Simulation summary

[rev-vdW-DF2//r2SCAN+rVV10] H/Si(100)-(2×1) with H-Si-Si-H dimers, etch step (*Si)2(*SiH)SiF + HF(g) → (*Si)(*SiH)SiF2 + *SiH (HF breaking the Si-Si back bond; biaxially strained by +2%), simulation box with 1.23 nm² in-plane area (remark: not checked against measurements): E_ads = E(surface + reactant) − E(surface) − E(reactant) = -0.36 eV, product energy minus the sum of the isolated reactant energies = -0.80 eV
[r2SCAN+rVV10] hydroxylated α-cristobalite SiO₂(101) with 4.9 single silanols per nm², reaction O-H* + Ir(EtCp)(cod) → O-Ir(cod)* + EtCpH (first ligand exchange; cod = 1,5-cyclooctadiene), slab model with a 1.63 nm² lateral cell (remark: not checked against measurements): adsorption energy before reaction, E(adsorbed) − E(separated) = -0.94 eV, energy of the separated products relative to the separated reactants = 1.51 eV, reaction energy at the most stable site found, from separated reactants to separated products = 0.74 eV, reaction energy to the adsorbed product state, referenced to the separated reactants, before desorption = -0.07 eV, product desorption energy = 1.58 eV